Calculated properties

HSE06 hybrid DFT run on zircon (ZrSiO4), Ce_Si (remark: the carriers may be the host's own; a charge may not be stable; not checked against measurements) finished: highest stable charge = 2 e
HSE06 hybrid DFT run on oxygen vacancy (V_O) in amorphous indium tungsten oxide with In:W = 14:1, site-averaged value (remark: a learned potential made the glass; not checked against measurements) finished: lowest single-hop barrier (charge +2, the vacancy moves) = 0.60 eV
r²SCAN ΔSCF on r²SCAN+rVV10 geometries run on Si(100)-(2×1) with every dimer capped by one NH2 and one H, the NH2 groups aligned on one side of the row, C atom (bonded to 3 H and C; one of 2 alike) of intact adsorbed AlMe2(OiPr), at a coverage of 0.85/nm² (remark: its lab check passed, but had no case like this) finished: core-level C 1s binding energy (from the vacuum level of the adsorbate-free surface, calibrated to one measured line) = 288.78 eV
PBEsol on HSE06 geometries run on wurtzite aluminium nitride, nearest-neighbor Hf_Al–Ga_Al pair, charge 0, spin 1/2, about C1 symmetry, nucleus: N with 4 Al at 1.87 to 1.90 Å, 3.56 Å from the atom with the most spin (remark: the sign means little, as η is near 1) finished: quadrupole coupling eQVzz/h of ¹⁴N = 0.10 MHz
optB88-vdW//rev-vdW-DF2 run on CH3C(CH2)O adsorbed on W(110) (remark: the same calculation in rev-vdW-DF2 missed its lab check) finished: formation energy (against CH4(g), H2O(g) and H2(g)) = 0.93 eV
rev-vdW-DF2 run on 1,3-cyclohexadiene on Ir(111) at a precoverage of 5.8×10¹⁴ CO cm⁻², 1.03 nm² cell, chd: 1,3-cyclohexadiene (remark: this method missed its lab check on clean surfaces; the layer rearranges into a higher form than its reference, and a lower one may exist) finished: adsorption energy (negative if bound) = -1.84 eV, change in adsorption energy from the clean surface (positive if weaker) = 0.69 eV
RPBE + harmonic transition-state theory on rescaled r²SCAN geometries and vibrations run on an extra He atom in amorphous Ta36Si14N50, mean over cells, no tunneling (remark: not checked against measurements; a cell of the glass isn't fully settled; the settled glass's own saddles weren't calculated, which makes the barrier unsure; the glass itself settled at a site, which makes this unsure; a most stable site has a host atom moved to another place, and a lower one may have been missed; for H in metallic glasses such barriers are mostly above the measured ones; a learned potential made the glass; may be off by several orders of magnitude) finished: log10 of the diffusivity in m²/s (25 °C) = -50.4, log10 of the diffusivity in m²/s (100 °C) = -41.6, log10 of the diffusivity in m²/s (400 °C) = -26.0
r²SCAN+rVV10 run on N2 adsorbate on a clean GaAs(110) substrate, adsorbed without dissociation, 0.74/nm² (remark: this method missed its lab check) finished: adsorption energy (negative if bound) = -0.18 eV
LC-ωPBE-D3(BJ)/SMD//B3LYP-D4 run on formation of NH3 and Hf(OH)3(OOH) from H2O2 and Hf(OH)3(NH2) in aqueous solution, 1 mol dm⁻³ in pure water, undissociated forms, no explicit solvent (remark: checked against only a few measurements) finished: Gibbs energy of reaction at 25 °C = -69.3 kJ/mol
LC-ωPBE-D3(BJ)/SMD//B3LYP-D4 with no outer waters run on aqueous conversion of [La(HO2)2(OH)(H2O)3] (roughly dodecahedral, singlet, ligand bound by 2 O and 2 OH, protonated at coordinated O ×2) to [La(HO2)2(OH)(H2O)5] (capped square antiprismatic, singlet, ligand bound by 1 O and 2 OH, protonated at coordinated O ×2), balanced by liquid water; ligand, in any protonation state: peroxide (remark: not checked against measurements) finished: standard Gibbs energy change at 25 °C = 29.1 kJ/mol
r2SCAN meta-GGA run on tungsten hemicarbide (P-31m), vacancy-mediated vanadium diffusion, replacing tungsten, with a tungsten-site vacancy as its partner finished: Bader charge of V (in the lowest state) = 1.23 e, magnetic moment of V (in the lowest state) = 0 μB, relaxation volume (in the lowest state) = -6.5 Å³, shortest V-C distance (in the lowest state) = 2.05 Å
GGA-PBEsol run on lone aluminum adatom at a B step on Al(111) whose edge has manganese in every second site (remark: the added element's arrangement is assumed) finished: distance to the nearest Mn atom (at the step's foot) = 2.48 Å, Bader charge (at the step's foot) = 0.20 e, magnitude of its Hirshfeld spin moment (at the step's foot) = 0.03 μB
RPBE//rev-vdW-DF2 run on CH3CH(CH3)NH2 on η2-CuAl(001), Al/Cu termination, axes chosen so that b < c < a (remark: the same calculation in rev-vdW-DF2 missed its lab check) finished: adsorption energy (negative if bound) = -0.70 eV, formation energy (against CH4(g), NH3(g) and H2(g)) = 1.86 eV
ωB97M-V//r²SCAN+rVV10 run on GaN(0001), with OH on three in four of the top Ga atoms and H2O on the rest, reaction O-H* + Ti(NMe2)4 → O-Ti(NMe2)3* + HNMe2 (first ligand exchange), 1.05 nm² cell (remark: not checked against measurements; other bonds change too; the polar slab has an unscreened field) finished: reaction energy (from the separated reactants to the separated products) = -2.74 eV, reaction energy (from the separated reactants to the adsorbed products, before desorption) = -1.48 eV
PBEsol ΔSCF on r²SCAN geometries run on 2H-tungsten(IV) selenide (P63/mmc), nearest-neighbor v_Se–Nb_W pair, 2H polytype, at the measured lattice, charge -1, atom: Se with 2 W at 2.50 Å and 1 Nb at 2.54 Å, 2.5 Å from the defect (remark: such values missed their lab check, which had only other elements) finished: core-level Se 3d binding-energy shift (relative to the perfect crystal) = -0.69 eV
rev-vdW-DF2 run on adsorbed SiH3CH3 on iPr-amd-precovered (1.3 nm⁻²) Ni/Si-terminated NiSi(111), 1.54 nm² cell, iPr-amd: N,N'-diisopropylacetamidinate (remark: this method missed its lab check on clean surfaces; an adsorbed state may be short-lived; the clean surface's cell may differ in width) finished: change in adsorption energy from the clean surface (positive if weaker) = -0.06 eV
RPBE//rev-vdW-DF2 run on surface step ZrI4* + AlCl3* → AlCl3I* + ZrI3* at the Al-terminated (110) facet of D0_23-type ZrAl3 (remark: this method puts whole depositions too far uphill) finished: reaction energy (each species adsorbed separately) = 0.86 eV
BEEF-vdW on rev-vdW-DF2 geometries run on clean Pt(111) single-crystal surface, ordered monolayer of the amine C6H7N (R-NH2 → RNH2*, R = phenyl), packing density 4.28 molecules/nm², 2 per supercell (remark: not checked against measurements) finished: work function of the uncoated surface = 5.92 eV
r2SCAN meta-GGA run on amorphous Ga-Zn oxide (Ga:Zn = 2:1), O atom (bonded to 3 Ga; 2.73 Å from the defect) at an O vacancy holding one H (charge +1; as H on metal; the missing O was bonded to 3 Ga; nearest metals Ga at 1.8 Å, Ga at 1.9 Å, Ga at 2.8 Å, Ga at 3.5 Å and Ga at 3.7 Å) (remark: not checked against measurements; a learned potential made the glass; includes a lasting rearrangement of the glass; without the cell's charged background, about 0.2 eV higher per unit of positive charge; with the core hole its sign may differ) finished: initial-state O 1s binding-energy shift (relative to its element's mean in the defect-free film) = 0.70 eV, initial-state O 1s binding-energy shift (relative to the same atom without the defect) = 0.06 eV
r²SCAN+rVV10 run on amorphous-state AlOF, ligand transfer F* + Zn(CH3)2 → CH3* + ZnF(CH3), which hands CH3 to a top Al atom (originally bonded to 4 F and 2 O), cell area 1.39 nm² (remark: this method missed its lab check on barriers; a higher saddle may lie on the way; a lower path may exist; a more strongly bound state lies off this path; one site of one small amorphous model; the barrier may be largely the molecule's release from another site; the starting site has a lower form) finished: overall barrier (largest rise from any state to a later one, desorption included) = 1.96 eV
r2SCAN meta-GGA run on F-modified a-HfO2 (O → 2 F, 7.5 per nm²), initially bare, recoil ejection of HfF from the surface, Hf at z_top − 2.21 Å (z_top = highest atom), HfF kicked as one unit along the outward normal, bonded to the surface via 1 Hf-O and 5 Hf-F, A = 1.19 nm², T = 0 K (remark: a learned potential made the glass) finished: mean Bader charge of the O bonded to it (before the kick) = -1.28 e
HSE06 hybrid DFT run on monoclinic zirconium(IV) oxide, nearest-neighbor Si_Zr–La_Zr pair, charge 0, spin 1/2, about C1 symmetry, nucleus: Zr with 7 O at 2.06 to 2.28 Å, 2.19 Å from the atom with the most spin (remark: a lower, rearranged state exists; the isotropic part is numerically unsure by about 3 MHz; the isotropic part lacks core polarization) finished: isotropic ⁹¹Zr hyperfine coupling a = 7.04 MHz
RPBE//rev-vdW-DF2 run on dissociation of adsorbed SiHI2 into SiI2* and H* on the Ru/Si-terminated (110) surface of CsCl-type RuSi at a F precoverage of 14.4 nm⁻², A = 0.97 nm² (remark: the surface itself rearranges; the layer rearranges into a lower form than its reference; an adsorbed state may be short-lived; the layer has a lower arrangement that the search missed; the search may have missed a lower arrangement of the layer; may include a further rebuilding of the surface; the layer is metastable; only an estimate, as no saddle converged) finished: reverse activation barrier from the separately adsorbed products = 0.76 eV
r2SCAN meta-GGA run on rhombohedral lanthanum aluminium oxide (R-3c), Pd_La (remark: the spin is unsure) finished: local moment on the Pd atom (charge -1, in its PAW sphere) = 1.28 μB, local moment on the Pd atom (charge -2, in its PAW sphere) = 0.83 μB
GGA-PBEsol run on SiO2(101) (α-cristobalite, 4.9 single silanols/nm²), band of the bend of OH bonded to Si (the highest in wavenumber of 3 such; one mode per cell) at the reacting site before the step Mg-O-H* + HfCl4 → Mg-O-HfCl3* + HCl (earlier: MgCp2 binds at O-H and loses Cp as CpH, then H2O replaces the grafted group's Cp with OH, releasing CpH), simulation cell of 1.6 nm² (remark: not checked against measurements; other bonds also changed, which the equation doesn't show) finished: infrared intensity (per cell, field normal to the surface) = 32 km/mol
LAK on r²SCAN geometries run on amorphous Ga-Zn oxide (Ga:Zn = 1:5), Zn atom (bonded to 4 O; to 5 O without the defect; 2.35 Å from the defect) at an O vacancy (charge 0; the missing O was bonded to 4 Zn; nearest metals Zn at 1.6 Å, Zn at 1.7 Å, Zn at 1.9 Å, Zn at 2.4 Å and Zn at 3.1 Å) (remark: such values missed their lab check; a learned potential made the glass) finished: quadrupole coupling C_Q of ⁶⁷Zn = 18.9 MHz
harmonic transition-state theory on RPBE//rev-vdW-DF2 run on the reaction SiH3N(CH3)2* → N(CH3)2* + SiH3* on Si-terminated Mo3Si(110) precovered with 5.9 I per nm², 1.35 nm² cell (remark: the layer rearranges into a higher form than its reference, and a lower one may exist; may be too fast, as any rise to the separated fragments isn't counted) finished: log10 of the reaction probability per collision from the gas (300 °C, if the layer doesn't block it) = -39.4
PBEsol on HSE06 geometries run on α-Al2O3 (R-3c), Ga on Al's site next to Ge on Al's site, charge 0, spin 1/2, about C3 symmetry, nucleus: O with 3 Al at 1.83 to 1.96 Å and 1 Ge at 1.97 Å, 1.97 Å from the atom with the most spin, mean of 3 alike (remark: this charge is never the stable one) finished: isotropic ¹⁷O hyperfine coupling a = -120 MHz, axial ¹⁷O hyperfine coupling b (A∥ = a + 2b) = -18.6 MHz, quadrupole coupling eQVzz/h of ¹⁷O = 2.45 MHz, net spin on the atom (in its Voronoi cell) = 0.117 electrons
r²SCAN+rVV10 run on short-circuited W(110)/ZrO2(001)/W(110) capacitor with a polar Pca2_1 film, 8 cation planes thick, bcc W strained to fit the film, abrupt single-domain model, polarization counted from cubic fluorite, with 1/2 O added for each outermost cation at its top interface, polarized away from the top interface (remark: the same calculation in HSE06 missed its lab check) finished: electron barrier (interface that the polarization points away from) = 1.52 eV, electron barrier (interface that the polarization points toward) = 1.92 eV, hole barrier (interface that the polarization points away from) = 2.89 eV, hole barrier (interface that the polarization points toward) = 2.49 eV
r²SCAN ΔSCF run on hafnium(IV) silicate (I41/amd), nearest-neighbor v_O–v_O pair, charge -2, atom: O with 1 Si at 1.58 Å and 1 Hf at 2.01 Å, 4.2 Å from the defect (remark: such values missed their lab check) finished: core-level O 1s binding-energy shift (relative to the perfect crystal) = -1.33 eV, initial-state part of the O 1s shift (relative to the perfect crystal) = -1.33 eV, final-state (screening) part of the O 1s shift (relative to the perfect crystal) = 0.00 eV
PBEsol ΔSCF on r²SCAN+rVV10 geometries run on bare Co(0001), C atom (in C6H18N3Ti; bonded to 3 H and N; one of 6 alike) of the adsorbed product of the step Ti(NMe2)4 → Ti(NMe2)3* + NMe2*, coverage 1.19 per nm² (remark: its lab check passed, but had no case like this; the product may have lower forms; the hole is probably overscreened in this small cell; a charge-transfer final state, so the main line may lie higher) finished: core-level C 1s binding energy (from the Fermi level, calibrated to one measured line) = 285.97 eV
harmonic transition-state theory on optB88-vdW//rev-vdW-DF2 run on the reaction cyclo[CCH2CH2CHCHCH2CHCH]* + O* → cyclo[CCH2CH2CHCCH2CHCH]* + OH* on Rh(100) (remark: the same calculation in rev-vdW-DF2 missed its lab check on barriers) finished: log10 of the forward rate constant in s⁻¹ (200 °C, per site at unit coverages) = 0.9, log10 of the forward rate constant in s⁻¹ (300 °C, per site at unit coverages) = 3.0, log10 of the forward rate constant in s⁻¹ (400 °C, per site at unit coverages) = 4.5, log10 of the backward rate constant in s⁻¹ (300 °C, per site at unit coverages) = 1.0